Calculations on the band of the symmetric Hf-N stretch of N bonded to two C and Hf (mixed with the rock of CH3 bonded to N; symmetric N-C stretch of CH3 bonded to N; one mode per cell) at the reacting site after the step La-O-H* + Hf(NMe2)4 → La-O-Hf(NMe2)3* + HNMe2 (earlier: LaCp3 binds at O-H and loses Cp as CpH, then H2O replaces the grafted group's Cp with OH, releasing CpH (twice)) on hydroxylated α-cristobalite SiO₂(101) (single silanols, 4.9 OH/nm²) (1.6 nm² cell) with r²SCAN+rVV10 (remark: such values missed their lab check in r2SCAN+rVV10; other bonds also changed, which the equation doesn't show; the product may have lower forms) yield a vibrational frequency in the harmonic approximation of 534 1/cm and a harmonic vibrational frequency upon H-to-D isotopic substitution of 472 1/cm.